First-principles data

| crystal | symmetry | system | theory | remark | result |
|---|---|---|---|---|---|
| (100)-oriented orthorhombic PtAl3 surface | No. 62 | thickness t = 10.2 Å | mBEEF | - | vacuum work function 4.50 eV |
| (11-20)-oriented trigonal MnRh3Ga2 surface | No. 164 | thickness t = 6.3 Å | HSEsol | - | vacuum work function 4.69 eV |
| NaHgBiF6 | P3 | neutral F vacancy (next to 2 Bi, 8 F, 1 Hg and 1 Na), 27-atom cell, from the pure elements | DFT-r2SCAN | - | ΔEf 4.27 eV |
| post-perovskite magnesium metagermanate | No. 63 | substitutional Ti on the Mg site, site fraction 1/6 | DFT-PBEsol | doubtful: the moment doesn't fit the electron count, so bands are partly filled on this k-mesh | cell spin magnetic moment 1.395 μ_B; maximum spin magnetic moment on a single atom 0.957 μ_B |
| monoclinic ordered ZrS1.25Se0.25Te0.5 | No. 6 | substitutional Br on the S site (site 5 of 5), site fraction 1/15 | optB88-vdW | doubtful: it includes the strain energy of another functional's geometry | substitution energy E_sub 0.07 eV |
| monoclinic K2Na2Ag2SbBi | No. 6 | - | SevenNet-l3i5 (machine-learned potential) | - | formation enthalpy -0.34 eV per atom |
| (110)-oriented tetragonal Ru2Pt2NiAl5 surface | No. 123 | thickness t = 4.3 Å | DFT-HSE06 | - | vacuum work function 4.92 eV |
| (110)-oriented tetragonal ordered Hf0.5Ti0.5Ag surface | No. 99 | thickness t = 7.1 Å | mTASK | - | vacuum work function 3.80 eV |
| cubic zinc peroxide | No. 205 | substitutional Fe on the Zn site, x_Fe = 6.25% | DFT-PBEsol | - | cell spin magnetic moment 4 μ_B; maximum spin magnetic moment on a single atom 3.410 μ_B |
| monoclinic ordered In1.5Al0.5Se3 | No. 8 | substitutional Hg on the In site (4-fold site), site fraction 1/12 | PBEsol+D3(BJ) | doubtful: the moment doesn't fit the electron count, so bands are partly filled on this k-mesh | cell spin magnetic moment 0.815 μ_B; maximum spin magnetic moment on a single atom 0.113 μ_B |
| (11-20)-oriented rhombohedral ordered Rb0.5Na0.5HgBr3 surface | No. 148 | thickness t = 10.7 Å | mTASK | - | ionization energy 7.16 eV |
| (0001)-oriented trigonal Pt8Ag surface | No. 162 | thickness t = 6.8 Å | DFT-r2SCAN | - | vacuum work function 5.77 eV |
| (001)-oriented monoclinic Mg2Y6C surface | No. 12 | thickness t = 11.4 Å | DFT-r2SCAN | - | DOS within ~0.2 eV of EF 1.475 states/eV per atom |
| InSn3 | P63/mmc | (0001) surface, 8.2 Å film | DFT-HSE06 | - | computed band gap Eg 0.00 eV |
| MgTiO3 | P-1 | (100) surface, 5.0 Å film | rigid-ion Morse (force field) | - | surface energy per unit area 0.71 J m-2 |
| K2NaScF6 | - | film, in (100) orientation,, ca. 12 Å thick, outermost fluorine exchanged for chlorine | DFT-PBEsol | - | electron affinity (EA) 3.14 eV |